DFT results

Compound & Symmetry & Case & Theory & Remark & Result \\
\hline
strontium plumbate & Pm-3m & on the lattice of SrTiO3 & GGA-PBE & - & mean NN distance 2.134 Å; ⟨d⟩ from the Pb site to its 6 NNs 1.971 Å \\
AgInAsCl & I2$_1$2$_1$2$_1$ & -1.5% biaxial strain in the (001) plane, other dimensions held & GGA-PBEsol & - & mean NN distance 2.556 Å; minimum first-shell distance around Cl 2.677 Å; longest Cl–X distance (X = first-shell neighbor) 2.739 Å \\
Mg$_2$Hg$_3$STe$_4$ & Cm & on the lattice of Mg2Cd3STe4 & GGA-PBE & - & mean NN distance 2.720 Å; ⟨d⟩ from the Hg site to its 4 NNs 2.817 Å \\
In$_2$Ga$_5$P$_7$ & R3m & +4.5% uniaxial strain along [1-100], other dimensions held & GGA-PBEsol & - & mean NN distance 2.395 Å; minimum first-shell distance around In 2.503 Å; longest In–X distance (X = first-shell neighbor) 2.560 Å \\
SnO2 & P42/nmc & - & GGA-PBE & doubtful & mean NN distance 2.040 Å; ⟨d⟩ from the Sn site to its 4 NNs 2.040 Å \\
TiPtSe$_2$Te$_2$ & - & isolated sheet, +4% uniaxial strain along a shortest lattice vector, other dimensions held & r²SCAN & - & mean NN distance 2.591 Å; height difference Δz between the highest and lowest atoms 3.355 Å; minimum first-shell distance around Ti 2.526 Å; longest Ti–X distance (X = first-shell neighbor) 3.394 Å \\
W$_3$MoGeSi$_7$ & Pmm2 & +1.5% shear strain between [001] and [010] & r²SCAN & - & mean NN distance 2.585 Å; minimum first-shell distance around W 2.592 Å; longest W–X distance (X = first-shell neighbor) 2.680 Å \\
selenium monobromide & Aea2 & +1.6% biaxial strain in the (010) plane, other dimensions held & rev-vdW-DF2 & - & mean NN distance 2.398 Å; minimum first-shell distance around Br 2.463 Å; longest Br–X distance (X = first-shell neighbor) 2.463 Å \\
theta-aluminum oxide & C2/m & +1.6% uniaxial strain along [010], other dimensions held & DFT-LDA & - & mean NN distance 1.785 Å; minimum first-shell distance around O 1.755 Å; longest O–X distance (X = first-shell neighbor) 2.005 Å \\
ZrTi$_3$N$_4$ & R-3m & +3% biaxial strain in the (0001) plane, other dimensions held & GGA-PBE & - & mean NN distance 2.202 Å; minimum first-shell distance around Ti 2.189 Å; longest Ti–X distance (X = first-shell neighbor) 2.194 Å \\
titanium dioxide & P3$_2$21 & +1.6% biaxial strain in the (0001) plane, other dimensions held & GGA-PBE & - & mean NN distance 1.835 Å; minimum first-shell distance around Ti 1.835 Å; longest Ti–X distance (X = first-shell neighbor) 1.835 Å \\
PtPdSi & P-62m & -1.5% biaxial strain in the (0001) plane, other dimensions held & GGA-PBE & - & mean NN distance 2.431 Å; minimum first-shell distance around Pd 2.518 Å; longest Pd–X distance (X = first-shell neighbor) 2.880 Å \\